First-principles data

The initial uptake of SiH3Cl with no inhibitor on bare Si0.5Ge0.5(100), with buckled dimers (p(2×2)) versus amorphous SiO2 with 4.1 OH per nm² (p_precursor = 10 Pa) was studied in transition-state theory on rev-vdW-DF2//r²SCAN+rVV10 (no better than guessing on published processes) (remark: this method missed its lab check on sticking probabilities; first steps on ideal surfaces, not a film's selectivity; one patch of a glass that a learned potential made; the limits are for a further step that takes 1 s or no time; the slab has a lower form; this approach missed its lab check on selectivity; uptake on bare SiGe may be too low), where its lower limit of the log10 uptake rate ratio (bare SiGe to SiO2) at 400 °C equals 4.1, its lower limit of the log10 uptake rate ratio (bare SiGe to SiO2) at 500 °C equals 2.1, its lower limit of the log10 uptake rate ratio (bare SiGe to SiO2) at 600 °C equals 0.5, its upper bound on log₁₀[r_uptake(bare SiGe)/r_uptake(SiO2)] at T = 400 °C equals 8.4, its upper bound on log₁₀[r_uptake(bare SiGe)/r_uptake(SiO2)] at T = 500 °C equals 7.8 and its upper bound on log₁₀[r_uptake(bare SiGe)/r_uptake(SiO2)] at T = 600 °C equals 7.3.